DFT results

formula & space group & system & method & remark & calculated band gap [eV] \\
\hline
MnBa$_{2}$O$_{4}$ & I4/mmm & (001) face, 13.1 Å slab & HSE03 & not the ground state; doubtful & 0.33 \\
Ga$_{8}$Cu$_{3}$Pd$_{2}$ & Cmmm & - & DFT-HSE06 & - & 0.00 \\
AgK$_{2}$Fr$_{3}$SbP & R3m & - & DFT-r2SCAN & - & 1.14 \\
SnNb$_{8}$ & I4/mmm & (100) face, 9.8 Å slab & MS-B86bl & - & 0.00 \\
Sb$_{7}$As & Fmm2 & - & N12-SX & - & 0.00 \\
Pt$_{5}$Ta & Cmmm & - & HSE12 & - & 0.00 \\
VRhAs & Pnma & - & DFT-r2SCAN & - & 0.00 \\
AuCaSr$_{2}$ & Pnma & (010) face, 5.2 Å slab & DFT-PBEsol & - & 0.00 \\
YSrSe$_{2}$F & P4/nmm & (100) face, 4.1 Å slab & DFT-PBEsol & - & 1.54 \\
TlCrOsO6 & P312 & (11-20) surface, 7.6 Å film & DFT-HSE06 & - & 0.95 \\
Cu$_{2}$Ba$_{2}$SSe$_{2}$ & P-1 & - & DFT-HSE06 & - & 2.05 \\
AlAuSr$_{2}$ & R3m & - & DFT-HSE06 & - & 0.00 \\
Ga$_{2}$InP$_{2}$Sb & Cm & (010) face, 4.1 Å slab & PBEsol+D3 & - & 1.65 \\
Hg$_{2}$Mg$_{2}$RbAs$_{3}$ & Pmmm & - & DFT-r2SCAN & - & 0.23 \\
InMgCa & P-62m & (10-10) face, 6.9 Å slab & DFT-r2SCAN & - & 0.00 \\
AlFe$_{5}$Ti$_{4}$ & P4/mmm & - & DFT-HSE06 & - & 0.00 \\
Al5In3Sb4As4 & Cm & - & DFT-HSE06 & - & 0.72 \\
PtAg2 & P-3m1 & - & HISS & - & 0.00 \\
Cu$_{2}$Au & I4/mmm & - & DFT-PBEsol & - & 0.00 \\
GeSi$_{8}$C & Cm & - & DFT (LDA) & - & 0.00 \\
Hf$_{3}$Te$_{2}$ & I4/mmm & - & HSE06+D3(BJ) & - & 0.00 \\
Cd1 S1 Se1 Te1 Zn2 & No. 24 & - & DFT-HSE06 & - & 1.06 \\
Ga$_{2}$In$_{2}$La$_{3}$ & C2/m & - & HISS & - & 0.00 \\
La6C2N & C2/m & (010) surface, 3.6 Å film & DFT-PBEsol & - & 0.00 \\